HSE06 run on Te₇SCl₂ in Cm finished: calculated E_g^dir = 1.60 eV
HSE06 run on SmNdN₂ in R-3m (remark: 4f levels left out) finished: calculated E_g^dir = 0.72 eV
HSE06 run on PbAuCs₃Ge₃ in Pmn2₁ finished: calculated E_g^dir = 1.26 eV
HSE06 run on Ge(TeO3)2 in P21/c finished: calculated E_g^dir = 5.55 eV, mass density = 5.05 g/cm^3, energy above the lowest-energy combination of other phases = -17 meV atom⁻¹
HSE06 run on GaIn₂TlTe₄ in I222 finished: calculated E_g^dir = 0.71 eV
HSE06 run on Sn₇Pb₂Cs₄ in Imm2 finished: calculated E_g^dir = 1.77 eV
r2SCAN+U run on tetragonal LiMnO2 in I41/amd finished: calculated E_g^dir = 1.92 eV
HSE06 run on VAg₃O₄ in Fdd2 finished: calculated E_g^dir = 2.57 eV
r²SCAN run on KOsO4 in I41/a finished: calculated E_g^dir = 0.67 eV
r2SCAN+rVV10 run on WCrBr₆ in P-31m finished: calculated E_g^dir = 0.76 eV
r2SCAN0 run on cubic SrCsCl₃ in Pm-3m finished: calculated E_g^dir = 7.65 eV, mass density = 2.99 g/cm^3, energy above the lowest-energy combination of other phases = 15 meV atom⁻¹
HSE06 run on ZnLu₂GeO₆ in P2₁/c finished: calculated E_g^dir = 5.29 eV